gaseous MgH2, name: magnesium dihydride by G0W0@ωB97X-D3(BJ)//ωB97X-D3(BJ) -> binding energy of occupied level 1 (counted from the highest, with levels of like energy grouped) 9.9 eV
gaseous Ta(O)Me3, name: trimethyloxotantalum by G0W0@ωB97X-D3(BJ)//ωB97X-D3(BJ) (remark: not checked against measurements) -> binding energy of occupied level 1 (counted from the highest, with levels of like energy grouped) 10.4 eV, binding energy of occupied level 2 (counted from the highest, with levels of like energy grouped) 11.5 eV, binding energy of occupied level 3 (counted from the highest, with levels of like energy grouped) 11.7 eV, binding energy of occupied level 4 (counted from the highest, with levels of like energy grouped) 11.8 eV, binding energy of occupied level 5 (counted from the highest, with levels of like energy grouped) 13.9 eV, binding energy of occupied level 6 (counted from the highest, with levels of like energy grouped) 14.3 eV
gaseous Mo(C6H6)2, name: bis(benzene)molybdenum by G0W0@ωB97X-D3(BJ)//ωB97X-D3(BJ) (remark: not checked against measurements) -> binding energy of occupied level 1 (counted from the highest, with levels of like energy grouped) 5.2 eV, binding energy of occupied level 2 (counted from the highest, with levels of like energy grouped) 6.3 eV, binding energy of occupied level 3 (counted from the highest, with levels of like energy grouped) 9.6 eV, binding energy of occupied level 4 (counted from the highest, with levels of like energy grouped) 10.1 eV, binding energy of occupied level 5 (counted from the highest, with levels of like energy grouped) 11.8 eV, binding energy of occupied level 6 (counted from the highest, with levels of like energy grouped) 12.1 eV
gaseous CuH2, name: copper dihydride by G0W0@ωB97X-D3(BJ)//ωB97X-D3(BJ) (remark: not checked against measurements) -> binding energy of occupied level 1 (counted from the highest, with levels of like energy grouped) 9.8 eV, binding energy of occupied level 2 (counted from the highest, with levels of like energy grouped) 10.5 eV, binding energy of occupied level 3 (counted from the highest, with levels of like energy grouped) 11.2 eV, binding energy of occupied level 4 (counted from the highest, with levels of like energy grouped) 11.6 eV, binding energy of occupied level 5 (counted from the highest, with levels of like energy grouped) 11.9 eV, binding energy of occupied level 6 (counted from the highest, with levels of like energy grouped) 12.3 eV
gaseous Ru(Me-amd)2(CO), name: carbonylbis(N,N'-dimethylacetamidinato)ruthenium by G0W0@ωB97X-D3(BJ)//ωB97X-D3(BJ) (remark: not checked against measurements) -> binding energy of occupied level 1 (counted from the highest, with levels of like energy grouped) 6.8 eV, binding energy of occupied level 2 (counted from the highest, with levels of like energy grouped) 7.3 eV, binding energy of occupied level 3 (counted from the highest, with levels of like energy grouped) 7.6 eV, binding energy of occupied level 4 (counted from the highest, with levels of like energy grouped) 7.9 eV, binding energy of occupied level 5 (counted from the highest, with levels of like energy grouped) 8.9 eV, binding energy of occupied level 6 (counted from the highest, with levels of like energy grouped) 9.4 eV
gaseous InCl(NEt2), name: chloro(diethylamido)indium by G0W0@ωB97X-D3(BJ)//ωB97X-D3(BJ) (remark: not checked against measurements) -> binding energy of occupied level 1 (counted from the highest, with levels of like energy grouped) 8.5 eV, binding energy of occupied level 2 (counted from the highest, with levels of like energy grouped) 9.7 eV, binding energy of occupied level 3 (counted from the highest, with levels of like energy grouped) 9.9 eV, binding energy of occupied level 4 (counted from the highest, with levels of like energy grouped) 10.1 eV, binding energy of occupied level 5 (counted from the highest, with levels of like energy grouped) 10.5 eV, binding energy of occupied level 6 (counted from the highest, with levels of like energy grouped) 11.0 eV
gaseous ZrF4(PMe3), name: tetrafluoro(trimethylphosphine)zirconium by G0W0@ωB97X-D3(BJ)//ωB97X-D3(BJ) (remark: not checked against measurements) -> binding energy of occupied level 1 (counted from the highest, with levels of like energy grouped) 10.1 eV, binding energy of occupied level 2 (counted from the highest, with levels of like energy grouped) 12.8 eV, binding energy of occupied level 3 (counted from the highest, with levels of like energy grouped) 13.8 eV, binding energy of occupied level 4 (counted from the highest, with levels of like energy grouped) 14.2 eV, binding energy of occupied level 5 (counted from the highest, with levels of like energy grouped) 14.6 eV, binding energy of occupied level 6 (counted from the highest, with levels of like energy grouped) 14.7 eV
gaseous Zn(acac)2, name: bis(acetylacetonato)zinc by G0W0@ωB97X-D3(BJ)//ωB97X-D3(BJ) -> binding energy of occupied level 1 (counted from the highest, with levels of like energy grouped) 8.6 eV
gaseous ZnCl(NMe2), name: chloro(dimethylamido)zinc by G0W0@ωB97X-D3(BJ)//ωB97X-D3(BJ) -> binding energy of occupied level 1 (counted from the highest, with levels of like energy grouped) 8.3 eV
gaseous Si(O)HMe, name: hydrido(methyl)oxosilicon by G0W0@ωB97X-D3(BJ)//ωB97X-D3(BJ) -> binding energy of occupied level 1 (counted from the highest, with levels of like energy grouped) 10.5 eV, binding energy of occupied level 2 (counted from the highest, with levels of like energy grouped) 11.3 eV, binding energy of occupied level 3 (counted from the highest, with levels of like energy grouped) 12.4 eV, binding energy of occupied level 4 (counted from the highest, with levels of like energy grouped) 13.3 eV, binding energy of occupied level 5 (counted from the highest, with levels of like energy grouped) 15.4 eV, binding energy of occupied level 6 (counted from the highest, with levels of like energy grouped) 17.0 eV
gaseous NbF2Cl, name: chlorodifluoroniobium by G0W0@ωB97X-D3(BJ)//ωB97X-D3(BJ) (remark: not checked against measurements) -> binding energy of occupied level 1 (counted from the highest, with levels of like energy grouped) 8.5 eV, binding energy of occupied level 2 (counted from the highest, with levels of like energy grouped) 9.1 eV, binding energy of occupied level 3 (counted from the highest, with levels of like energy grouped) 12.0 eV, binding energy of occupied level 4 (counted from the highest, with levels of like energy grouped) 12.1 eV, binding energy of occupied level 5 (counted from the highest, with levels of like energy grouped) 12.5 eV, binding energy of occupied level 6 (counted from the highest, with levels of like energy grouped) 13.1 eV
gaseous BCl2(NMe3), name: dichloro(trimethylamine)boron by G0W0@ωB97X-D3(BJ)//ωB97X-D3(BJ) (remark: not checked against measurements) -> binding energy of occupied level 1 (counted from the highest, with levels of like energy grouped) 6.5 eV, binding energy of occupied level 2 (counted from the highest, with levels of like energy grouped) 10.5 eV, binding energy of occupied level 3 (counted from the highest, with levels of like energy grouped) 10.9 eV, binding energy of occupied level 4 (counted from the highest, with levels of like energy grouped) 11.2 eV, binding energy of occupied level 5 (counted from the highest, with levels of like energy grouped) 11.6 eV, binding energy of occupied level 6 (counted from the highest, with levels of like energy grouped) 12.1 eV